Q: What does transition-state theory on HSE06-D3(BJ)//r2SCAN+rVV10 with a ωB97M-V cluster correction give for the etch step (*Ge)SiF3 + *Ge-F → *Ge + *Ge + SiF4(g) (SiF4 leaving, with a neighbour's F; once the site has reacted with 2 F2; Ge in place of three of the site's Si neighbours) on Si(100)-(2×1) surface with every surface dimer terminated by one F per atom (1.18 nm² cell) (remark: r2SCAN+rVV10 missed its lab check on barriers)?
A: The log10 of the barrier-crossing rate constant in s⁻¹ at 25 °C is 2.0, the log10 of the barrier-crossing rate constant in s⁻¹ at 250 °C is 6.7 and the log10 of the barrier-crossing rate constant in s⁻¹ at 600 °C is 9.2.

Task: estimate the rev-vdW-DF2 result for an ordered monolayer of the thiol C10H5F17S (R-SH → RS* + ½ H2, R = 1H,1H,2H,2H-perfluorodecyl) on bare TiN(100) surface (3.2 molecules per nm², 2 per cell) (remark: this kind of calculation missed its lab check).
Answer: adlayer thickness from the outermost atom of the uncoated surface to that of the adsorbates, disregarding hydrogen 12.9 Å

Task: estimate the scalar-relativistic r2SCAN result for the vanadium–lanthanum neutral-atom pair in isolation (lowest electronic state found, positive if the La end is positive).
Answer: dipole moment μ at an interatomic distance of 1.3 Å 1.06 D, dipole moment μ at an interatomic distance of 1.4 Å 1.02 D, dipole moment μ at an interatomic distance of 1.5 Å 0.83 D, dipole moment μ at an interatomic distance of 1.6 Å 0.81 D, dipole moment μ at an interatomic distance of 1.8 Å 1.41 D and dipole moment μ at an interatomic distance of 2 Å 3.99 D

Q: What does r2SCAN+rVV10 give for a shorted capacitor of polar (Pca21) Hf0.5Zr0.5O2 (001) between Mo(110) electrodes (8 cation planes thick, ordered alloy, bcc Mo strained to fit the film, abrupt single-domain model, polarization counted from cubic fluorite, with 1/2 O removed for each outermost cation at its top interface, polarized away from the top interface, at the interface that the polarization points away from) (remark: not checked against measurements)?
A: The Zr(film)–Mo(electrode) contacts per unit interface area is 12.6 per nm², the d_min(Zr_film–Mo_electrode) is 2.94 Å and the avg. contact length, film Zr to electrode Mo is 3.26 Å.

Task: estimate the LDA result for a 5-layer stack of WS2 in AbA BaB CbC BaB AbA stacking (sites lettered from the bottom, anions in capitals) (remark: not checked against measurements).
Answer: interlayer distance between the facing atomic planes of layers 1 and 2 from the bottom 2.948 Å, interlayer distance between the facing atomic planes of layers 2 and 3 from the bottom 2.942 Å, interlayer distance between the facing atomic planes of layers 3 and 4 from the bottom 2.942 Å and interlayer distance between the facing atomic planes of layers 4 and 5 from the bottom 2.948 Å

Q: What does HSE06 (partly with r2SCAN force constants) + T-matrix and Boltzmann transport give for vanadium incorporated on the carbon sublattice in 4H-CSi [P63mc, hexagonal] (4H polytype, quasi-cubic (k) C site, charge +3, V relaxed off the site, like an interstitial beside a vacancy, no free-carrier scattering, averaged over directions) (remark: the same calculation in r2SCAN missed its lab check on dopants that give free carriers; the defect's scattering is probably a little low; from a small supercell, whose images affect the defect strongly)?
A: The κph (T = 300 K, n_def = 1 × 10¹⁷ cm⁻³) is 468 W m-1 K-1, the 300 K lattice thermal conductivity at a defect density of 1E18 cm-3 is 440 W m-1 K-1, the lattice thermal conductivity at 300 K for a defect concentration of 1 × 10¹⁹ cm⁻³ is 320 W m-1 K-1 and the lattice thermal conductivity κL (300 K, 1e20 defects/cm³) is 153 W m-1 K-1.

Task: estimate the B2GP-PLYP-D3(BJ)//ωB97X-D3(BJ) result for the gas-phase dissociative ionization e⁻ + In(MeCp)Me2 → InMe2⁺ + MeCp + 2 e⁻ (remark: not checked against measurements).
Answer: thermodynamic threshold (T = 0 K) 8.41 eV

Task: estimate the GGA-PBEsol result for the band of the O-H stretch of hydrogen-bonded OH bonded to two Al (the lower in wavenumber of 2 such; one mode per cell) at the reacting site after the step O-H* + Hf(MeCp)2Me(OMe) → O-Hf(MeCp)2(OMe)* + CH4 on OH-terminated α-Al2O3(0001) with 15.3 bridging OH nm⁻² (1.4 nm² cell) (remark: the product may have lower forms).
Answer: mean internuclear distance r of the bonds taking part in the stretch 0.993 Å

Task: estimate the r2SCAN with semicore states result for a Zn atom (bonded to 4 O at 1.91 to 2.00 Å) (the higher in coupling of 2 such) in amorphous In-Ga-Zn oxide (In:Ga:Zn = 4:2:3) (defect-free, quenched sample 3) (remark: such values missed their lab check; a learned potential made the glass).
Answer: ⁶⁷Zn NQCC (C_Q) 18.8 MHz

Q: What does detailed balance with unit sticking on rev-vdW-DF2 give for AlHF2 on W(110) (remark: this method missed its lab check on binding energies)?
A: The log10(kd/s⁻¹) for desorption at 200 °C is -9.0, the log10(kd/s⁻¹) for desorption at 300 °C is -4.5 and the log10(kd/s⁻¹) for desorption at 400 °C is -1.4.

Q: What does ωB97M-V/SMD//B3LYP-D4 give for the aqueous cleavage of the Si-N bond of SiH(NH2)2-NHSiH3 (a cluster model of hydrogen-rich nitride or polysilazane) by HF with H3O⁺ (3 further explicit waters, etchant at 1 mol/L, its parts already together, a second alternative to the lowest path found, associative path) (remark: this method missed its lab check; ωB97M-V's Si-N barriers are far below those from measured etch rates)?
A: The Gibbs free energy barrier at 25 °C (largest rise from the reactants or any preceding minimum) is 30.9 kJ mol⁻¹.

Task: estimate the r²SCAN result for a (-121) twinning interface in monoclinic ZrO2 (remark: not checked against measurements; a lower structure may exist).
Answer: work of separation of the interface 1.76 J m-2

Task: estimate the RPBE on rescaled rev-vdW-DF2 geometries result for Cu(100) with one Cu atom 1.8 Å below the surface replaced by Sb (remark: the same calculation in rev-vdW-DF2 missed its lab check on pure metals; metastable, as a structure with a displaced host atom lies lower).
Answer: ΔE for host + SbH3(g) → host with Sb in place of one Cu + 3/2 H2(g) + Cu(s) -0.27 eV and segregation energy ΔE_seg referenced to a like site 5.4 Å beneath the surface (negative values favour this site) 0.24 eV

Q: What does RPBE//rev-vdW-DF2 give for an adlayer of atomic N on Ni/Si-terminated NiSi(010) (axes b < a < c) (1.16 nm² cell) (remark: not checked against measurements)?
A: The ΔEf per adsorbate at 0.9 nm^-2 vs. N2(g), mean is -0.59 eV, the ΔEf per adsorbate at 3.5 nm^-2 vs. N2(g), mean is -0.58 eV, the ΔEf per adsorbate at 5.2 nm^-2 vs. N2(g), mean is -0.57 eV and the ΔEf per adsorbate at 6.9 nm^-2 vs. N2(g), mean is -0.57 eV.

Q: What does PBE0-D3(BJ)//ωB97X-D3(BJ) give for the gas-phase ion-pair formation e⁻ + SFCl → SF⁺ + Cl⁻ + e⁻ (remark: not checked against measurements)?
A: The thermodynamic threshold (T = 0 K) is 9.41 eV.

Task: estimate the r2SCAN+rVV10 result for bulk polar orthorhombic (Pmn21) HfO2 (remark: not checked against measurements).
Answer: volume per cation 33.09 Å³ and E − E(bulk monoclinic P21/c) 109.9 meV per cation